Simulation summary

When monoclinic C₄H₄BrCuO₄PS [P2₁/c, no. 14] is calculated with r2SCAN+rVV10, the electrons per atom (filled shells, Cu 3d) is 9.2, the band centre from the valence band top (filled shells, Cu 3d) is -1.88 eV, the electrons per atom (filled shells, H 1s) is 0.5, the band centre from the valence band top (filled shells, H 1s) is -7.01 eV, the electrons per atom (filled shells, C 2p) is 2.8 and the band centre from the valence band top (filled shells, C 2p) is -4.41 eV.
When triclinic Au₆CaZn₃ [P1, no. 1] is calculated with DFT-r2SCAN, the electrons per atom (filled shells, Au 5d) is 9.8, the band centre from the Fermi level (filled shells, Au 5d) is -4.83 eV, the electrons per atom (filled shells, Zn 3d) is 10 and the band centre from the Fermi level (filled shells, Zn 3d) is -7.73 eV.
When Sr3Pd2Ag [Pnma] is calculated with DFT-r2SCAN, the electrons per atom (filled shells, Pd 4d) is 9.7, the band centre from the Fermi level (filled shells, Pd 4d) is -2.50 eV, the electrons per atom (filled shells, Ag 4d) is 9.9 and the band centre from the Fermi level (filled shells, Ag 4d) is -5.21 eV.
When monoclinic As₄HfNi₂Pd₂TiZr [Pm, no. 6] is calculated with DFT-r2SCAN, the electrons per atom (filled shells, Ni 3d) is 8.9, the band centre from the Fermi level (filled shells, Ni 3d) is -2.15 eV, the electrons per atom (filled shells, Pd 4d) is 9.2, the band centre from the Fermi level (filled shells, Pd 4d) is -3.79 eV, the electrons per atom (filled shells, As 4s) is 1.6 and the band centre from the Fermi level (filled shells, As 4s) is -12.18 eV.
When monoclinic InLaMg₁₁ [C2/m, no. 12] is calculated with DFT-r2SCAN, the electrons per atom (filled shells, In 5p) is 3.7 and the band centre from the Fermi level (filled shells, In 5p) is -2.60 eV.
We ran DFT-r2SCAN on FePt3 [Pmmn] and found that its electrons per atom (filled shells, Fe 3d) is 6.4, its band centre from the Fermi level (filled shells, Fe 3d) is -3.85 eV, its electrons per atom (filled shells, Pt 5d) is 9.0 and its band centre from the Fermi level (filled shells, Pt 5d) is -3.54 eV.
We ran r2SCAN+rVV10 on cubic SeTe₃Zn₄ [P4̄3m, no. 215] and found that its electrons per atom (filled shells, Se 4p) is 5.1 and its band centre from the valence band top (filled shells, Se 4p) is -2.96 eV.
We ran r2SCAN+rVV10 on monoclinic K₂MnSe₆U₂ [C2/m, no. 12] and found that its electrons per atom (filled shells, K 3p) is 6.0, its band centre from the Fermi level (filled shells, K 3p) is -14.47 eV, its electrons per atom (filled shells, Mn 3d) is 5.3, its band centre from the Fermi level (filled shells, Mn 3d) is -3.66 eV, its electrons per atom (filled shells, U 6d) is 2.4 and its electrons per atom (filled shells, U 5f) is 2.9.
We ran DFT-r2SCAN on orthorhombic EuGe₄LaPt₂ [Amm2, no. 38] and found that its electrons per atom (filled shells, Ge 4p) is 2.7 and its band centre from the Fermi level (filled shells, Ge 4p) is -3.37 eV.
When hexagonal Al₂IrPdTi₂ [P6̄m2, no. 187] is calculated with DFT-r2SCAN, the electrons per atom (filled shells, Al 3p) is 2.4 and the band centre from the Fermi level (filled shells, Al 3p) is -3.45 eV.
When triclinic C₁₇H₁₃ClCuN₂O₆ [P1̄, no. 2] is calculated with r2SCAN+rVV10, the electrons per atom (filled shells, C 2p) is 2.7, the band centre from the valence band top (filled shells, C 2p) is -5.31 eV, the electrons per atom (filled shells, O 2p) is 4.7, the band centre from the valence band top (filled shells, O 2p) is -4.09 eV, the electrons per atom (filled shells, Cl 3p) is 1.4 and the band centre from the valence band top (filled shells, Cl 3p) is -8.41 eV.
When tetragonal Bi₂Pd₉Sn [P4/mmm, no. 123] is calculated with DFT-r2SCAN, the electrons per atom (filled shells, Pd 4d) is 9.3, the band centre from the Fermi level (filled shells, Pd 4d) is -3.02 eV, the electrons per atom (filled shells, Sn 5s) is 1.4, the band centre from the Fermi level (filled shells, Sn 5s) is -8.05 eV, the electrons per atom (filled shells, Sn 5p) is 2.4 and the band centre from the Fermi level (filled shells, Sn 5p) is -4.60 eV.
When orthorhombic AlMg₁₄Si [Amm2, no. 38] is calculated with DFT-r2SCAN, the electrons per atom (filled shells, Al 3p) is 3.2, the band centre from the Fermi level (filled shells, Al 3p) is -2.88 eV, the electrons per atom (filled shells, Si 3p) is 3.8 and the band centre from the Fermi level (filled shells, Si 3p) is -2.88 eV.
When Na3MnCr2S6 [C2/m] is calculated with DFT-r2SCAN, the electrons per atom (filled shells, Mn 3d) is 5.2, the band centre from the valence band top (filled shells, Mn 3d) is -3.59 eV, the electrons per atom (filled shells, Cr 3d) is 4.6, the band centre from the valence band top (filled shells, Cr 3d) is -2.61 eV, the electrons per atom (filled shells, S 3p) is 4.9 and the band centre from the valence band top (filled shells, S 3p) is -3.23 eV.
We ran DFT-r2SCAN on orthorhombic In₅Pd₂Sr [Immm, no. 71] and found that its electrons per atom (filled shells, Pd 4d) is 9.4, its band centre from the Fermi level (filled shells, Pd 4d) is -3.33 eV, its electrons per atom (filled shells, In 5s) is 1.1, its band centre from the Fermi level (filled shells, In 5s) is -5.62 eV, its electrons per atom (filled shells, In 5p) is 2.1 and its band centre from the Fermi level (filled shells, In 5p) is -3.10 eV.
We ran r2SCAN+rVV10 on CsPBr3 [P-1] and found that its electrons per atom (filled shells, Cs 5p) is 6.0, its band centre from the valence band top (filled shells, Cs 5p) is -7.17 eV, its electrons per atom (filled shells, P 3p) is 2.9, its electrons per atom (filled shells, Br 4p) is 5.4 and its band centre from the valence band top (filled shells, Br 4p) is -2.30 eV.
When LaSc2S4 [Cmcm] is calculated with DFT-r2SCAN, the electrons per atom (filled shells, La 5d) is 1.8, the electrons per atom (filled shells, La 4f) is 0.2, the band centre from the Fermi level (filled shells, La 4f) is -3.34 eV, the electrons per atom (filled shells, Sc 3d) is 1.7, the electrons per atom (filled shells, S 3p) is 4.7 and the band centre from the Fermi level (filled shells, S 3p) is -4.64 eV.
When tetragonal AgCoLa₂N [P4/mmm, no. 123] is calculated with DFT-r2SCAN, the electrons per atom (filled shells, Ag 4d) is 9.7, the band centre from the Fermi level (filled shells, Ag 4d) is -5.40 eV, the electrons per atom (filled shells, N 2p) is 4.1 and the band centre from the Fermi level (filled shells, N 2p) is -4.23 eV.
We ran DFT-r2SCAN on tetragonal Cr₅V₄W [P4/mmm, no. 123] and found that its electrons per atom (filled shells, V 3d) is 3.9, its band centre from the Fermi level (filled shells, V 3d) is -1.56 eV, its electrons per atom (filled shells, W 5d) is 4.9, its band centre from the Fermi level (filled shells, W 5d) is -2.82 eV, its electrons per atom (filled shells, Cr 3d) is 5.2 and its band centre from the Fermi level (filled shells, Cr 3d) is -1.67 eV.
When monoclinic CsFe₄HC₁₃O₁₃ [Cc, no. 9] is calculated with r2SCAN+rVV10, the electrons per atom (filled shells, C 2p) is 2.2, the band centre from the valence band top (filled shells, C 2p) is -6.29 eV, the electrons per atom (filled shells, O 2p) is 4.4 and the band centre from the valence band top (filled shells, O 2p) is -6.56 eV.
When orthorhombic Ca₂CuMg₂ [Ibam, no. 72] is calculated with DFT-r2SCAN, the electrons per atom (filled shells, Cu 3d) is 9.9 and the band centre from the Fermi level (filled shells, Cu 3d) is -3.11 eV.
When orthorhombic AgFrPaS₃ [Cmcm, no. 63] is calculated with r2SCAN+rVV10, the electrons per atom (filled shells, Ag 4d) is 9.7, the band centre from the valence band top (filled shells, Ag 4d) is -5.05 eV, the electrons per atom (filled shells, Pa 6d) is 2.4, the electrons per atom (filled shells, Pa 5f) is 1.9, the band centre from the valence band top (filled shells, Pa 5f) is -1.18 eV and the electrons per atom (filled shells, S 3p) is 4.7.
When tetragonal Ge₄Ni₃PtY₂ [P4̄m2, no. 115] is calculated with DFT-r2SCAN, the electrons per atom (filled shells, Ge 4s) is 1.4, the band centre from the Fermi level (filled shells, Ge 4s) is -9.42 eV, the electrons per atom (filled shells, Ge 4p) is 3.0 and the band centre from the Fermi level (filled shells, Ge 4p) is -3.79 eV.
We ran DFT-r2SCAN on Ca2Pd2Ga [C2/c] and found that its electrons per atom (filled shells, Pd 4d) is 9.5, its band centre from the Fermi level (filled shells, Pd 4d) is -3.18 eV, its electrons per atom (filled shells, Ga 4s) is 1.5, its band centre from the Fermi level (filled shells, Ga 4s) is -6.22 eV, its electrons per atom (filled shells, Ga 4p) is 2.7 and its band centre from the Fermi level (filled shells, Ga 4p) is -2.33 eV.